Computed values

Ge in place of one Si atom 2.3 Å below the Mo/Si-terminated tetragonal MoSi2(110) surface
functional: BEEF-vdW on rescaled rev-vdW-DF2 geometries
remark: the same calculation in rev-vdW-DF2 missed its lab check on pure metals
reaction energy ΔE for host + Ge(s) → Ge-substituted host + Si(s): 0.80 eV
segregation energy relative to the equivalent site 4.5 Å below the surface (negative if this site is favored): 0.06 eV

Si in place of one Ti atom 1.0 Å below the Si-terminated C49-TiSi2(021) surface, axes a < c < b
functional: RPBE on rescaled rev-vdW-DF2 geometries
remark: the same calculation in rev-vdW-DF2 missed its lab check on pure metals; the real surface would probably be partly covered by its own adatoms
reaction energy ΔE for host + Si(s) → Si-substituted host + Ti(s): 2.63 eV

substitutional W at a site 4.3 Å below the Rh(111) surface
functional: r²SCAN+rVV10 on rescaled rev-vdW-DF2 geometries
remark: the same calculation in rev-vdW-DF2 missed its lab check on pure metals; the slab may have a lower magnetic state
reaction energy ΔE for host + W(s) → W-substituted host + Rh(s): -1.08 eV